Calculated properties

Formula  Symmetry  Case  Theory  Result
WN2  P-6m2  (11-20) surface, 4.3 Å film  r2SCAN  mean distance to the nearest neighbour 1.552 Å; distance between the film's outermost nuclei 2.820 Å; shortest distance between two atoms 1.327 Å
CuCrSe2 (copper chromium selenide)  R3m, rhombohedral  (11-20) slab, film thickness 5.5 Å  LDA  mean distance to the nearest neighbour 2.340 Å; distance between the film's outermost nuclei 3.960 Å; shortest distance between two atoms 2.291 Å
ordered Mg0.5Hg0.5Se (11-20)  R3m, rhombohedral  film thickness 4.3 Å  r2SCAN  mean distance to the nearest neighbour 2.526 Å; distance between the film's outermost nuclei 2.703 Å; shortest distance between two atoms 2.498 Å
ZnO  -  (10-10) film, about 8 Å thick, with Te for the outermost O  PBEsol  mean distance to the nearest neighbour 2.065 Å; height between the outermost atoms 8.892 Å; distance from a replaced site to the nearest atom of the rest of the film 2.634 Å
rutile MgF2 (110)  -  film thickness 13.1 Å  PBEsol  mean distance to the nearest neighbour 1.957 Å; distance between the film's outermost nuclei 12.51 Å; shortest distance between two atoms 1.901 Å
intermetallic RuCuAl2 (110)  Cmme, orthorhombic  film thickness 6.5 Å  PBE  mean distance to the nearest neighbour 2.522 Å; distance between the film's outermost nuclei 4.507 Å; shortest distance between two atoms 2.497 Å
ε-FeSi-type NiSi (001)  -  film thickness 8.9 Å  PBEsol  mean distance to the nearest neighbour 2.310 Å; distance between the film's outermost nuclei 7.632 Å; shortest distance between two atoms 2.255 Å
IrPtGe2  Pmc21  (010) surface, 18.8 Å film  PBE  mean distance to the nearest neighbour 2.474 Å; distance between the film's outermost nuclei 17.37 Å; shortest distance between two atoms 2.432 Å
ordered GaP0.2As0.8 (11-20)  R3m, rhombohedral  film thickness 6.0 Å  PBE  mean distance to the nearest neighbour 2.444 Å; distance between the film's outermost nuclei 4.563 Å; shortest distance between two atoms 2.346 Å
intermetallic OsRuAl4 (100)  C2/m, monoclinic  film thickness 16.7 Å  PBEsol  mean distance to the nearest neighbour 2.580 Å; distance between the film's outermost nuclei 15.11 Å; shortest distance between two atoms 2.569 Å
zinc-blende AlP (110)  -  film thickness 3.9 Å  PBEsol  mean distance to the nearest neighbour 2.291 Å; distance between the film's outermost nuclei 2.302 Å; shortest distance between two atoms 2.291 Å
ferroelectric LiNbO3 (11-20)  -  film thickness 5.2 Å  PBE  mean distance to the nearest neighbour 1.859 Å; distance between the film's outermost nuclei 4.865 Å; shortest distance between two atoms 1.792 Å
Al3PAsSb (11-20)  P3m1, trigonal  film thickness 4.1 Å  PBE  mean distance to the nearest neighbour 2.405 Å; distance between the film's outermost nuclei 3.039 Å; shortest distance between two atoms 2.309 Å
HfSiC2 (11-20)  R3m, rhombohedral  film thickness 4.9 Å  PBEsol  mean distance to the nearest neighbour 1.922 Å; distance between the film's outermost nuclei 3.543 Å; shortest distance between two atoms 1.809 Å
beta-Ga2O3 (001)  C2/m, monoclinic  film thickness 11.4 Å  PBE  mean distance to the nearest neighbour 1.871 Å; distance between the film's outermost nuclei 10.51 Å; shortest distance between two atoms 1.814 Å
ferroelectric LiTaO3 (11-20)  -  film thickness 5.1 Å  PBEsol  mean distance to the nearest neighbour 1.866 Å; distance between the film's outermost nuclei 4.779 Å; shortest distance between two atoms 1.810 Å